r2SCAN run on TiV2GaC2 (space group P63/mmc), (10-10) surface finished: workfunction = 4.25 eV
r2SCAN run on NiCaGe₂ (1 0 0) (space group Cmcm), spin-restricted finished: workfunction = 3.75 eV
r²SCAN+rVV10 run on CdMg₃Se₄ (space group Pmn2₁) finished: volume per atom = 26.6 A^3/atom
r2SCAN run on MnCo7 (space group Fm-3m) finished: K_0 = 192 GPa
anisotropic Eliashberg theory in r²SCAN run on AlAgPd₂ (space group P4/mmm) finished: superconducting transition temperature from anisotropic Eliashberg theory with the r2SCAN functional = 0.0 K
r²SCAN+U run on CuGd₂LaO₆ (space group P1̄) finished: K_0 = 115 GPa
r²SCAN+U run on YCr2AsO8 (space group Cm) finished: largest site-resolved magnetic moment = 0.76 μB, μ_0M = 0.00 T, energy change from FM to the most stable non-FM ordering = -1 meV per magnetic atom
HSE06 run on GaMg₂AgTe₄ (space group I4̄2m) finished: volume per atom = 32.3 A^3/atom
phonons alone in r²SCAN, at 300 K run on B2 ScAg (space group Pm-3m) finished: mean free path of conduction electrons at 300 K with the r2SCAN meta-GGA = 5.0 nm
r2SCAN run on Fe₃ScSi₂ (space group P6/mmm) finished: volume per atom = 13.4 A^3/atom
r2SCAN run on Pd₃Ca₄ (space group I4̄3d), spin-restricted finished: volume per atom = 24.6 A^3/atom
HSE06 run on lithium tin trichloride (space group R3c) finished: theoretical bandgap = 4.71 eV